DFT results

Task: estimate the PBEsol on HSE06 geometries result for tungsten at the tin position in rutile stannic oxide (charge +1, spin 1/2, about D2h symmetry) (remark: sensitive to the k-mesh).
Answer: total spin-up minus spin-down population of the O atoms 0.23 electrons, total spin-up minus spin-down population of the Sn atoms 0.10 electrons and total spin-up minus spin-down population of the W atoms 0.67 electrons

Task: estimate the r2SCAN on HSE06 geometries result for a vacant oxygen site adjacent to a vacant oxygen site in ZrSiO₄ (zirconium orthosilicate) in I4₁/amd, No. 141 (q = -1, S = 1/2, approximately C2 symmetry) (remark: this charge is never the stable one).
Answer: total spin-up minus spin-down population of the O atoms 0.21 electrons, total spin-up minus spin-down population of the Si atoms 0.04 electrons and total spin-up minus spin-down population of the Zr atoms 0.75 electrons

Q: What does PBEsol on HSE06 geometries give for zinc at the yttrium position in cubic yttrium(III) oxide in Ia3̄, No. 206 (q = -2, S = 1/2, 6-fold coordinated Y site with a mean O–Y distance of 2.28 Å, approximate C1 symmetry) (remark: this charge is never the stable one)?
A: The total spin-up minus spin-down population of the O atoms is 0.41 electrons, the total spin-up minus spin-down population of the Y atoms is 0.28 electrons and the total spin-up minus spin-down population of the Zn atoms is 0.31 electrons.

Q: What does hybrid DFT (HSE06) give for zinc at the titanium position in tetragonal strontium titanium oxide in I4/mcm, No. 140 (q = -1, S = 1/2, approximately C1 symmetry) (remark: this charge is never the stable one; some of the distortion may be the host's own)?
A: The total spin-up minus spin-down population of the O atoms is 1.04 electrons, the total spin-up minus spin-down population of the Sr atoms is -0.01 electrons, the total spin-up minus spin-down population of the Ti atoms is -0.05 electrons and the total spin-up minus spin-down population of the Zn atoms is 0.02 electrons.

Q: What does r2SCAN on HSE06 geometries give for tantalum at the zirconium position adjacent to yttrium at the zirconium position in monoclinic zirconium oxide in P2₁/c, No. 14 (q = +1, S = 1/2, approximately C1 symmetry)?
A: The total spin-up minus spin-down population of the O atoms is 1.05 electrons, the total spin-up minus spin-down population of the Ta atoms is 0.00 electrons, the total spin-up minus spin-down population of the Y atoms is -0.01 electrons and the total spin-up minus spin-down population of the Zr atoms is -0.05 electrons.

Q: What does PBEsol on HSE06 geometries give for rhenium at the silicon position in α-quartz silicon dioxide (q = +1, S = 1, approximate C2 symmetry)?
A: The total spin-up minus spin-down population of the O atoms is 0.68 electrons, the total spin-up minus spin-down population of the Re atoms is 1.28 electrons and the total spin-up minus spin-down population of the Si atoms is 0.04 electrons.

Task: estimate the hybrid DFT (HSE06) result for sulfur at the oxygen position adjacent to sulfur at the oxygen position in wurtzite zinc(II) oxide (charge state +1, total spin 1/2, point group approx. Cs) (remark: this charge is never the stable one).
Answer: total spin-up minus spin-down population of the O atoms 0.18 electrons, total spin-up minus spin-down population of the S atoms 0.70 electrons and total spin-up minus spin-down population of the Zn atoms 0.12 electrons

Task: estimate the r2SCAN on HSE06 geometries result for vanadium at the titanium position in anatase (titania) (charge -1, spin 1, approx. C2v).
Answer: total spin-up minus spin-down population of the O atoms 0.04 electrons, total spin-up minus spin-down population of the Ti atoms 0.30 electrons and total spin-up minus spin-down population of the V atoms 1.66 electrons